## KRuS3 [R-3m]
DFT-PBEsol results
computed band gap: 0.00 eV

## orthorhombic Fe₄Co₄PtNi [Amm2], P = 5 GPa
v2-sregTM results
net magnetic moment: 1.80 μB per atom

## orthorhombic Ga₄BPAs₄ [Imm2]
GW (G₀W₀@r2SCAN) results
computed smallest direct gap: 0.876 eV

## monoclinic GaAsAl₄N₂P₄ [Cm]
DFT-HSE06 results
volume: 17.3 Å³ per atom

## orthorhombic Ti₂NbVO₈ [Pmmm]
DFT (LDA) results
volume: 10.3 Å³ per atom

## rhombohedral Be₄ZnTe₅ [R3̄m]
PET-OMat-S (machine-learned potential) results
remark: without LO-TO splitting
highest zone-center phonon frequency: 346 cm⁻¹

## monoclinic FrCsAu₆Se₄ [C2/m]
DFT-HSE06 results
computed smallest direct gap: 3.034 eV

## monoclinic Rb₂Ag₂HfTe₄ [C2/m], under biaxial strain of -1% in the (001) plane
PET-OMat-S (machine-learned potential) results
energy relative to the unstrained cell: 1.166 meV/atom
mean in-plane stress, positive in tension: -0.570 GPa

## hexagonal Na₂AgAuS₂ [P6̄m2]
MS0 results
volume: 20.6 Å³ per atom

## orthorhombic V₃Cu [Cmmm]
SevenNet-0 (machine-learned potential) results
remark: doubtful: it relaxed to a cell whose proportions differ from the given one's by over 8%; without LO-TO splitting
highest zone-center phonon frequency: 268 cm⁻¹

## hexagonal Lu₂CN₂O₂ [P6₃/mmc]
DFT-PBEsol results
remark: doubtful: the cell is unstable against strain in DFT
elastic constant C44: 11.24 GPa
Poisson's ratio (Hill average): 0.398

## TiMn2S6 [P-3m1]
rev-vdW-DF2 results
volume: 17.5 Å³ per atom